First-principles data

Within r2SCAN meta-GGA, InGa2AlP4 (I-4) is found to have a cell volume per atom of 21.5 A^3/atom. Within HSE06 hybrid DFT, cubic RbVBr6 (No. 216) (+1.5% uniaxial strain parallel to [001]) is found to have a cell volume per atom of 37.3 A^3/atom. triclinic C12H18Cd2Cl4N6Se2 (No. 2) was studied in PET-OMAD-S+D3(BJ) (machine-learned potential), where its cell volume per atom equals 11.6 A^3/atom. hexagonal PtAg3 (No. 194) (P63/mmc symmetry prior to optimization) was studied in PET-OMAD-S (machine-learned potential), where its cell volume per atom equals 17.7 A^3/atom.